{"formula": "BaGa2Te2Se2", "sg": "Cccm", "xc": "hybrid DFT (HSE06)", "net moment [μB per atom]": 0.0}
{"formula": "Sc2Co2Ni15", "sg": "P6_3/mmc", "xc": "DFT (r2SCAN)", "net moment [μB per atom]": 0.6}
{"formula": "HfCd", "sg": "P4/nmm", "xc": "DFT (r2SCAN)", "net moment [μB per atom]": 0.0}
{"formula": "Y3SiO", "sg": "Pnma", "xc": "DFT (r2SCAN)", "remark": "the magnetic order is undecided", "net moment [μB per atom]": 0.2}
{"formula": "Sr2ZnTeO6", "sg": "R-3", "xc": "r2SCAN+U", "net moment [μB per atom]": 0.0}
{"formula": "TiB", "sg": "Cmcm", "xc": "DFT (r2SCAN)", "net moment [μB per atom]": 0.0}
{"formula": "MgZn2N2", "sg": "P-3m1", "xc": "optB86b-vdW", "net moment [μB per atom]": 0.0}
{"formula": "Sr3Pt2Sn2", "sg": "Pbcm", "xc": "DFT (r2SCAN)", "net moment [μB per atom]": 0.0}
{"formula": "K2GeSe3", "sg": "P-1", "xc": "DFT (r2SCAN)", "net moment [μB per atom]": 0.0}
{"formula": "ZrRhIn5", "sg": "P4/mmm", "xc": "DFT (r2SCAN)", "net moment [μB per atom]": 0.0}
{"formula": "Li2Ti3O6", "sg": "Fdd2", "xc": "r2SCAN+U", "net moment [μB per atom]": 0.2}
{"formula": "ScV2O6", "sg": "P21", "xc": "r2SCAN+U", "remark": "the magnetic order is undecided", "net moment [μB per atom]": 0.1}
{"formula": "Ca3HgO4", "sg": "Pmmn", "xc": "hybrid DFT (HSE06)", "net moment [μB per atom]": 0.0}
{"formula": "Cd2SbBr", "sg": "I-42d", "xc": "DFT (r2SCAN)", "net moment [μB per atom]": 0.0}
{"formula": "Sc6Ga2N", "sg": "Fm-3m", "xc": "DFT (r2SCAN)", "remark": "the magnetic order is undecided", "net moment [μB per atom]": 0.1}
{"formula": "AlTa2O6", "sg": "P4_2/mnm", "xc": "hybrid DFT (HSE06)", "net moment [μB per atom]": 0.0}
{"formula": "MgZn3O4", "sg": "Cm", "xc": "r2SCAN+rVV10", "net moment [μB per atom]": 0.0}
{"formula": "Th5Sc3", "sg": "Cmmm", "xc": "DFT (r2SCAN)", "net moment [μB per atom]": 0.0}
{"formula": "Bi5Se8", "sg": "F-43m", "xc": "r2SCAN+rVV10", "net moment [μB per atom]": 0.0}
{"formula": "Sn3Te4", "sg": "R-3m", "xc": "DFT (r2SCAN)", "net moment [μB per atom]": 0.0}
{"formula": "Sm2InTe", "sg": "Cmcm", "xc": "DFT (r2SCAN)", "remark": "4f moments left out", "net moment [μB per atom]": 0.0}
{"formula": "ThCo2Ni3", "sg": "Cmmm", "xc": "DFT (r2SCAN)", "net moment [μB per atom]": 0.6}
{"formula": "Rb2Sn3O7", "sg": "Pnma", "xc": "DFT (r2SCAN)", "net moment [μB per atom]": 0.0}
{"formula": "Tl2BeCl4", "sg": "Pnma", "xc": "r2SCAN+rVV10", "net moment [μB per atom]": 0.0}
{"formula": "Ni15RhGe4", "sg": "P4/mmm", "xc": "DFT (r2SCAN)", "remark": "the magnetic order is undecided", "net moment [μB per atom]": 0.3}
{"formula": "RbErO2", "sg": "R-3m", "xc": "r2SCAN+rVV10", "remark": "4f moments left out", "net moment [μB per atom]": 0.0}
{"formula": "ScSI", "sg": "Pmmn", "xc": "r2SCAN+rVV10", "net moment [μB per atom]": 0.0}
{"formula": "Y4TeS2", "sg": "R-3m", "xc": "r2SCAN+rVV10", "net moment [μB per atom]": 0.0}
{"formula": "Sc2PbP", "sg": "R-3m", "xc": "DFT (r2SCAN)", "net moment [μB per atom]": 0.0}
{"formula": "Ba4Zn3Ga", "sg": "Pmm2", "xc": "r2SCAN+rVV10", "net moment [μB per atom]": 0.0}
{"formula": "half-Heusler YPdSb", "sg": "F-43m", "xc": "r2SCAN+rVV10", "net moment [μB per atom]": 0.0}
{"formula": "La3AlO6", "sg": "Cmc2_1", "xc": "hybrid DFT (HSE06)", "net moment [μB per atom]": 0.0}